BaPd2Ag4 in I4/mmm
functional: r2SCAN
lattice constant a: 7.104 Å
lattice constant c: 5.553 Å

Bi2Ag2Ba in Cmme
functional: PBEsol
remark: doubtful: the k-mesh, or the interpolation on it, may be too coarse
lattice constant a: 6.858 Å
lattice constant b: 6.885 Å

Co2BaP4 in I4/mmm, Fe dopant on a Co site, 1-in-8 replacement
functional: r2SCAN
lattice constant a: 6.603 Å
lattice constant c: 5.505 Å
mean distance from the doped site to its 4 nearest neighbours: 2.155 Å
change in volume per atom: 0.079 %

CoNb3 in Pm-3n, Ir dopant on a Co site, 1-in-8 replacement
functional: r2SCAN
lattice constant a: 5.071 Å
mean distance from the doped site to its 12 nearest neighbours: 2.858 Å
change in volume per atom: 0.764 %